Computed values

When the reaction MoCl5 → MoCl4* + Cl* at a full inhibitor layer of (dimethylamino)trimethylsilane (bound by SiMe3(NMe2) + H* → SiC3H9* + C2H7N; 2.8 per nm²) on ZnO(0001) (wurtzite, hydroxylated, bridging OH 5.6/nm²) (1.44 nm² supercell, gas pressure 10 Pa) is calculated with transition-state theory on rev-vdW-DF2//r²SCAN+rVV10 (remark: not checked against measurements; from a constrained structure, not a true saddle; in the adsorbed product the ligand only bridges to the surface; the polar slab has an unscreened field; the product can fall back, so it assumes a further step that takes 1 s; the top may be a constrained point on the way into the layer; with estimated vibrations), the lg(r_net / s⁻¹) per site, competing pathways excluded, T = 250 °C is -15.8, the lg(r_net / s⁻¹) per site, competing pathways excluded, T = 400 °C is -15.5 and the lg(r_net / s⁻¹) per site, competing pathways excluded, T = 550 °C is -15.4.

We ran transition-state theory on optB88-vdW//r²SCAN+rVV10 on the reaction LaCp3 → La(C5H5)2* + C5H5* (LaCp3 = tris(cyclopentadienyl)lanthanum) at a full inhibitor layer of butanethiol (bound by BuSH → C4H9S* + ½ H2; 5.6 per nm²), less one molecule per cell, on clean TiN(100) surface (1.78 nm² supercell, gas pressure 10 Pa) (remark: not checked against measurements; from a constrained structure, not a true saddle; the final products' energy is unknown; the reference layer relaxed to a lower form; with estimated vibrations) and found that its lg(r_net / s⁻¹) per site, competing pathways excluded, T = 150 °C is -56.7, its lg(r_net / s⁻¹) per site, competing pathways excluded, T = 250 °C is -46.0 and its lg(r_net / s⁻¹) per site, competing pathways excluded, T = 350 °C is -38.7.

We ran transition-state theory on optB88-vdW//r²SCAN+rVV10 on the reaction [C4H7O]* + Ru(tmm)(CO)3 → [C4H7O]Ru(tmm)(CO)2* + CO (Ru(tmm)(CO)3 = tricarbonyl(trimethylenemethane)ruthenium) at a full inhibitor layer of butanal (bound by butanal → C4H7O* + ½ H2; 6.1 per nm²), less one molecule per cell, on bare Co(0001) (1.47 nm² cell, gas at 10 Pa) (remark: not checked against measurements; a structure isn't fully relaxed; from a constrained structure, not a true saddle; the final products' energy is unknown; the reference layer relaxed to a lower form; with estimated vibrations) and found that its lg(r_net / s⁻¹) per site, competing pathways excluded, T = 150 °C is -40.8, its lg(r_net / s⁻¹) per site, competing pathways excluded, T = 250 °C is -33.2 and its lg(r_net / s⁻¹) per site, competing pathways excluded, T = 350 °C is -28.1.

When the reaction HfCl4 → HfCl3* + Cl* at a full inhibitor layer of butylsilane (bound by SiH3(nBu) → SiC4H11* + ½ H2; 4.7 per nm²), less one molecule per cell, on clean W(110) (1.48 nm² supercell, gas pressure 10 Pa) is calculated with transition-state theory on rev-vdW-DF2//r²SCAN+rVV10 (remark: not checked against measurements; from a constrained structure, not a true saddle; other bonds change too; the reference layer relaxed to a lower form; the top may be a constrained point on the way into the layer; with estimated vibrations), the lg(r_net / s⁻¹) per site, competing pathways excluded, T = 150 °C is -3.3, the lg(r_net / s⁻¹) per site, competing pathways excluded, T = 250 °C is -2.8 and the lg(r_net / s⁻¹) per site, competing pathways excluded, T = 350 °C is -2.4.

We ran transition-state theory on r²SCAN+rVV10 on the reaction O-H* + MoO2Cl2 → O-MoO2Cl* + HCl on GaN(0001) surface terminated by OH on three quarters of the top Ga and by H2O on the remaining quarter (1.05 nm² supercell, gas pressure 10 Pa) (remark: this method missed its lab check on sticking probabilities; a lower path may exist; includes a rearrangement of the surface; other bonds change too; the polar slab has an unscreened field; the slab has a lower form) and found that its lg(r_net / s⁻¹) per site, competing pathways excluded, T = 150 °C is 0.9, its lg(r_net / s⁻¹) per site, competing pathways excluded, T = 250 °C is 2.7, its lg(r_net / s⁻¹) per site, competing pathways excluded, T = 350 °C is 2.0 and its lg(r_net / s⁻¹) per site, competing pathways excluded, T = 450 °C is 1.3.

We ran transition-state theory on r²SCAN+rVV10 on the reaction RuCpEt(CO)2 → Ru(C5H5)Et(CO)* + CO (RuCpEt(CO)2 = dicarbonyl(cyclopentadienyl)(ethyl)ruthenium) at a full inhibitor layer of acetic acid (bound by AcOH + OH* → C2H3O2* + H2O; 3.4 per nm²) on amorphous SiO2 with 4.1 OH per nm² (1.45 nm² cell, gas at 10 Pa) (remark: not checked against measurements; an unconfirmed saddle; one patch of a glass that a learned potential made; the separated products may be too high; the slab has a lower form; with estimated vibrations) and found that its lg(r_net / s⁻¹) per site, competing pathways excluded, T = 150 °C is -21.6, its lg(r_net / s⁻¹) per site, competing pathways excluded, T = 250 °C is -17.7 and its lg(r_net / s⁻¹) per site, competing pathways excluded, T = 350 °C is -15.0.

We ran transition-state theory on rev-vdW-DF2//r²SCAN+rVV10 on the reaction N-H* + Hf(NMe2)4 → N-Hf(NMe2)3* + HNMe2 (Hf(NMe2)4 = tetrakis(dimethylamido)hafnium) at a full inhibitor layer of phenol (bound by phenol → C6H5O* + H*; 1.7 per nm²) on a-Si3N4 slab terminated by NH2 (4.3 nm⁻²) and NH (4.3 nm⁻²) (1.16 nm² supercell, gas pressure 10 Pa) (remark: not checked against measurements; its edge-sharing tetrahedra may be unusually reactive; one patch of a glass that a learned potential made; the slab has a lower form; with estimated vibrations) and found that its lg(r_net / s⁻¹) per site, competing pathways excluded, T = 150 °C is -4.0, its lg(r_net / s⁻¹) per site, competing pathways excluded, T = 250 °C is -4.2 and its lg(r_net / s⁻¹) per site, competing pathways excluded, T = 350 °C is -4.3.

We ran transition-state theory on rev-vdW-DF2//r²SCAN+rVV10 on the reaction C4H9S* → C4H8 + SH* at a full inhibitor layer of butanethiol (bound by BuSH → C4H9S* + H*; 3.6 per nm²) on bare CoSi2(111) slab with a Si-Co-Si top trilayer (supercell area of 1.10 nm²) (remark: r2SCAN+rVV10 missed its lab check on layers' densities and losses; a higher saddle may lie on the way; a structure isn't fully relaxed; the loss may only thin the layer) and found that its lg(r_net / s⁻¹) per site, competing pathways excluded, T = 150 °C is -5.1, its lg(r_net / s⁻¹) per site, competing pathways excluded, T = 250 °C is -1.4, its lg(r_net / s⁻¹) per site, competing pathways excluded, T = 350 °C is 1.0 and its lg(r_net / s⁻¹) per site, competing pathways excluded, T = 450 °C is 2.7.

We ran transition-state theory on ωB97M-V//r²SCAN+rVV10 on the reaction GaCl3 → GaCl2* + Cl* at a full inhibitor layer of (dimethylamino)trimethylsilane (bound by SiMe3(NMe2) + H* → SiC3H9* + C2H7N; 2.5 per nm²) on a-HfO2 (6.7 OH/nm²) (1.19 nm² supercell, gas pressure 10 Pa) (remark: not checked against measurements; one patch of a glass that a learned potential made; the product can fall back, so it assumes a further step that takes 1 s; with estimated vibrations) and found that its lg(r_net / s⁻¹) per site, competing pathways excluded, T = 150 °C is -14.3, its lg(r_net / s⁻¹) per site, competing pathways excluded, T = 250 °C is -11.5 and its lg(r_net / s⁻¹) per site, competing pathways excluded, T = 350 °C is -9.6.

When the reaction O-H* + MoF6 → O-MoF5* + HF on hydroxylated rutile SnO2(110) (4.7 terminal and 4.7 bridging OH per nm²) (1.29 nm² supercell, gas pressure 10 Pa) is calculated with transition-state theory on rev-vdW-DF2//r²SCAN+rVV10 (remark: this method missed its lab check on sticking probabilities; a lower path may exist; a proton moves first, over the path's highest saddle; includes a surface proton's move; other bonds change too; sensitive to the slab's thickness), the lg(r_net / s⁻¹) per site, competing pathways excluded, T = 150 °C is 0.7, the lg(r_net / s⁻¹) per site, competing pathways excluded, T = 250 °C is 0.4, the lg(r_net / s⁻¹) per site, competing pathways excluded, T = 350 °C is 0.2 and the lg(r_net / s⁻¹) per site, competing pathways excluded, T = 450 °C is 0.1.

When the reaction Rh(acac)3 → Rh(acac)2* + acac* (Rh(acac)3 = tris(acetylacetonato)rhodium) on clean Cu(111) (1.48 nm² supercell, gas pressure 10 Pa) is calculated with transition-state theory on rev-vdW-DF2//r²SCAN+rVV10 (remark: this method missed its lab check on sticking probabilities; a lower, reacted state exists; with estimated vibrations), the lg(r_net / s⁻¹) per site, competing pathways excluded, T = 150 °C is -8.4, the lg(r_net / s⁻¹) per site, competing pathways excluded, T = 250 °C is -7.4, the lg(r_net / s⁻¹) per site, competing pathways excluded, T = 350 °C is -6.7 and the lg(r_net / s⁻¹) per site, competing pathways excluded, T = 450 °C is -6.2.

When the reaction F* + MoCl5 → Cl* + MoFCl4 at a full inhibitor layer of aniline (bound by aniline → aniline*; 0.9 per nm²) on a-Al2O3 with 7.2 F/nm² (1.11 nm² supercell, gas pressure 10 Pa) is calculated with transition-state theory on r²SCAN+rVV10 (remark: not checked against measurements; from a constrained structure, not a true saddle; one patch of a glass that a learned potential made; the products lie above the transition state; the slab has a lower form; with estimated vibrations), the lg(r_net / s⁻¹) per site, competing pathways excluded, T = 250 °C is 1.6, the lg(r_net / s⁻¹) per site, competing pathways excluded, T = 400 °C is 0.9 and the lg(r_net / s⁻¹) per site, competing pathways excluded, T = 550 °C is 0.5.

We ran transition-state theory on rev-vdW-DF2//r²SCAN+rVV10 on the reaction O-[C3H9Si]* + Hf(NMe2)4 → O-Hf(NMe2)3* + [C3H9Si]NMe2 (Hf(NMe2)4 = tetrakis(dimethylamido)hafnium) at a full inhibitor layer of (dimethylamino)trimethylsilane (bound by SiMe3(NMe2) + H* → SiC3H9* + C2H7N; 2.5 per nm²) on amorphous Si2N2O with 1.7 NH2, 3.4 OH and 3.4 NH per nm² (1.18 nm² cell, gas at 10 Pa) (remark: not checked against measurements; an unconfirmed saddle; its edge-sharing tetrahedra may be unusually reactive; one patch of a glass that a learned potential made; the slab has a lower form; with estimated vibrations) and found that its lg(r_net / s⁻¹) per site, competing pathways excluded, T = 150 °C is -36.2, its lg(r_net / s⁻¹) per site, competing pathways excluded, T = 250 °C is -31.0 and its lg(r_net / s⁻¹) per site, competing pathways excluded, T = 350 °C is -27.5.

When the reaction Ru(EtCp)2 → C14H17Ru* + H* (by C-H scission, with the H going to the surface's N; Ru(EtCp)2 = bis(ethylcyclopentadienyl)ruthenium) on bare c-TaN(100) (distorted) (1.54 nm² supercell, gas pressure 10 Pa) is calculated with transition-state theory on rev-vdW-DF2//r²SCAN+rVV10 (remark: this method missed its lab check on sticking probabilities; a structure isn't fully relaxed; its electronic state is in doubt; the ideal slab's distortion is peculiar to this cell; the product can fall back, so it assumes a further step that takes 1 s; with estimated vibrations), the lg(r_net / s⁻¹) per site, competing pathways excluded, T = 150 °C is -15.0, the lg(r_net / s⁻¹) per site, competing pathways excluded, T = 250 °C is -14.7, the lg(r_net / s⁻¹) per site, competing pathways excluded, T = 350 °C is -14.5 and the lg(r_net / s⁻¹) per site, competing pathways excluded, T = 450 °C is -14.3.

We ran transition-state theory on rev-vdW-DF2//r²SCAN+rVV10 on the reaction Ru(tmm)(CO)3 → Ru(tmm)(CO)2* + CO* (Ru(tmm)(CO)3 = tricarbonyl(trimethylenemethane)ruthenium) at a full inhibitor layer of butyltrihydroxysilane (bound by Si(nBu)(OH)3 → SiC4H11O3* + ½ H2; 5.1 per nm²), less one molecule per cell, on clean Ru(0001) (1.57 nm² supercell, gas pressure 10 Pa) (remark: not checked against measurements; from a constrained structure, not a true saddle; the product can fall back, so it assumes a further step that takes 1 s; the reference layer relaxed to a lower form; the top may be a constrained point on the way into the layer; with estimated vibrations) and found that its lg(r_net / s⁻¹) per site, competing pathways excluded, T = 150 °C is -22.4, its lg(r_net / s⁻¹) per site, competing pathways excluded, T = 250 °C is -20.8 and its lg(r_net / s⁻¹) per site, competing pathways excluded, T = 350 °C is -19.8.

When the reaction O-H* + Hf(NMe2)4 → O-Hf(NMe2)3* + HNMe2 (Hf(NMe2)4 = tetrakis(dimethylamido)hafnium) at a full inhibitor layer of 3-hexyne (bound by hexyne → C6H10*; 0.6 per nm²) on amorphous-like RuO2 layer on Ru(0001) with 3.8 surface OH per nm² (modelling Ru's native oxide) (1.57 nm² supercell, gas pressure 10 Pa) is calculated with transition-state theory on optB88-vdW//r²SCAN+rVV10 (remark: not checked against measurements; an unconfirmed saddle; its electronic state is in doubt; one patch of a glass that a learned potential made; the separated products may be too high; with estimated vibrations), the lg(r_net / s⁻¹) per site, competing pathways excluded, T = 150 °C is 4.1, the lg(r_net / s⁻¹) per site, competing pathways excluded, T = 250 °C is 4.1 and the lg(r_net / s⁻¹) per site, competing pathways excluded, T = 350 °C is 4.0.

When the reaction [C6H5N]H* + HfCl4 → [C6H5N]HfCl3* + HCl at a full inhibitor layer of aniline (bound by aniline → C6H6N* + ½ H2; 2.4 per nm²) on bare Ta(110) (1.23 nm² cell, gas at 10 Pa) is calculated with transition-state theory on r²SCAN+rVV10 (remark: not checked against measurements; with estimated vibrations), the lg(r_net / s⁻¹) per site, competing pathways excluded, T = 150 °C is -4.5, the lg(r_net / s⁻¹) per site, competing pathways excluded, T = 250 °C is -3.9 and the lg(r_net / s⁻¹) per site, competing pathways excluded, T = 350 °C is -3.4.

We ran transition-state theory on ωB97M-V//r²SCAN+rVV10 on the reaction MoO2(acac)* + H2 → MoHO2* + Hacac on O-MoO2(acac)*-modified a-Ta2O5 (4.7 OH per square nanometre), the chemisorbed product of O-H* + MoO2(acac)2 → O-MoO2(acac)* + Hacac (1.27 nm² supercell, gas pressure 10 Pa) (remark: not checked against measurements; one patch of a glass that a learned potential made; the precursor's own reaction is doubtful; the reference surface relaxed to a lower form; the slab has a lower form) and found that its lg(r_net / s⁻¹) per site, competing pathways excluded, T = 150 °C is -14.5, its lg(r_net / s⁻¹) per site, competing pathways excluded, T = 250 °C is -11.2, its lg(r_net / s⁻¹) per site, competing pathways excluded, T = 350 °C is -8.9 and its lg(r_net / s⁻¹) per site, competing pathways excluded, T = 450 °C is -7.3.

We ran transition-state theory on optB88-vdW//r²SCAN+rVV10 on the reaction MoCl5 → MoCl4* + Cl* at a full inhibitor layer of aniline (bound by aniline → C6H6N* + ½ H2; 3.0 per nm²), less one molecule per cell, on bare Rh(111) (0.99 nm² cell, gas at 10 Pa) (remark: not checked against measurements; its electronic state is in doubt; other bonds change too; r2SCAN+rVV10's magnetism here may be an artefact; the inhibitors move aside, over an unknown barrier; the product can fall back, so it assumes a further step that takes 1 s; with estimated vibrations) and found that its lg(r_net / s⁻¹) per site, competing pathways excluded, T = 250 °C is 4.0, its lg(r_net / s⁻¹) per site, competing pathways excluded, T = 400 °C is 3.5 and its lg(r_net / s⁻¹) per site, competing pathways excluded, T = 550 °C is 3.0.

When the reaction C12H28NSi* → CH2* + C11H26NSi* at a full inhibitor layer of (dimethylamino)dimethyl(octyl)silane (bound by SiMe2(nOct)(NMe2) → SiC12H28N* + ½ H2; 2.6 per nm²) on bare Mo(110) (1.54 nm² cell) is calculated with transition-state theory on optB88-vdW//r²SCAN+rVV10 (remark: r2SCAN+rVV10 missed its lab check on layers' densities and losses; an unconfirmed saddle; faster ways of decomposing weren't searched; the product can fall back, so it assumes a further step that takes 1 s; the products may lie far above their lowest places; with estimated vibrations), the lg(r_net / s⁻¹) per site, competing pathways excluded, T = 150 °C is -4.6, the lg(r_net / s⁻¹) per site, competing pathways excluded, T = 250 °C is -3.7, the lg(r_net / s⁻¹) per site, competing pathways excluded, T = 350 °C is -3.1 and the lg(r_net / s⁻¹) per site, competing pathways excluded, T = 450 °C is -2.7.

When the reaction Ge-H* + MoCl5 → Ge-MoCl4* + HCl at a full inhibitor layer of (dimethylamino)trimethylsilane (bound by SiMe3(NMe2) + H* → SiC3H9* + C2H7N; 3.3 per nm²) on Si0.5Ge0.5(100) surface with each dimer's Si bearing OH and its Ge bearing H, on alternate sides of the dimer row (1.22 nm² supercell, gas pressure 10 Pa) is calculated with transition-state theory on rev-vdW-DF2//r²SCAN+rVV10 (remark: not checked against measurements; an electron may have moved between the precursor and the surface; from a constrained structure, not a true saddle; one random arrangement of the alloy; the final products' energy is unknown; with estimated vibrations), the lg(r_net / s⁻¹) per site, competing pathways excluded, T = 250 °C is -33.5, the lg(r_net / s⁻¹) per site, competing pathways excluded, T = 400 °C is -26.1 and the lg(r_net / s⁻¹) per site, competing pathways excluded, T = 550 °C is -21.3.

We ran transition-state theory on HSE06-D3(BJ)//r²SCAN+rVV10 on the reaction Ru(tmm)(CO)3 → RuC7H6O3* (in which the surface's O-H bond parts; Ru(tmm)(CO)3 = tricarbonyl(trimethylenemethane)ruthenium) at a full inhibitor layer of butanethiol (bound by BuSH + OH* → C4H9S* + H2O; 5.8 per nm²), less one molecule per cell, on hydroxyl-covered hexagonal La2O3(0001) (OH coverage 10.0 nm⁻²) (1.20 nm² supercell, gas pressure 10 Pa) (remark: not checked against measurements; a higher saddle may lie on the way; an unconfirmed saddle; other bonds change too; the product can fall back, so it assumes a further step that takes 1 s; the slab has a lower form; the surface has many forms, and lower ones may exist; with estimated vibrations) and found that its lg(r_net / s⁻¹) per site, competing pathways excluded, T = 150 °C is -34.3, its lg(r_net / s⁻¹) per site, competing pathways excluded, T = 250 °C is -30.7 and its lg(r_net / s⁻¹) per site, competing pathways excluded, T = 350 °C is -28.2.

We ran transition-state theory on r²SCAN+rVV10 on the reaction Ru(tmm)(CO)3 → Ru(tmm)(CO)2* + CO (Ru(tmm)(CO)3 = tricarbonyl(trimethylenemethane)ruthenium) at a full inhibitor layer of pyridine (bound by pyridine → C5H4N* + H*; 2.0 per nm²) on OH-terminated a-MoO3 (4.1 OH/nm²) as a model for molybdenum native oxide (1.46 nm² supercell, gas pressure 10 Pa) (remark: not checked against measurements; a structure isn't fully relaxed; its electronic state is in doubt; one patch of a glass that a learned potential made; with estimated vibrations) and found that its lg(r_net / s⁻¹) per site, competing pathways excluded, T = 150 °C is -11.3, its lg(r_net / s⁻¹) per site, competing pathways excluded, T = 250 °C is -9.0 and its lg(r_net / s⁻¹) per site, competing pathways excluded, T = 350 °C is -7.5.

We ran transition-state theory on r²SCAN+rVV10 on the reaction O-H* + Ru(dmbd)(CO)3 → O-Ru(CO)3(dmbd·H)* (Ru(dmbd)(CO)3 = tricarbonyl(2,3-dimethylbutadiene)ruthenium) on a-InGaZnO4 (6.9 OH/nm²) (1.16 nm² supercell, gas pressure 10 Pa) (remark: this method missed its lab check on sticking probabilities; a lower path may exist; one patch of a glass that a learned potential made; the product can fall back, so it assumes a further step that takes 1 s; the slab has a lower form; with estimated vibrations) and found that its lg(r_net / s⁻¹) per site, competing pathways excluded, T = 150 °C is -18.1, its lg(r_net / s⁻¹) per site, competing pathways excluded, T = 250 °C is -17.6, its lg(r_net / s⁻¹) per site, competing pathways excluded, T = 350 °C is -17.3 and its lg(r_net / s⁻¹) per site, competing pathways excluded, T = 450 °C is -17.0.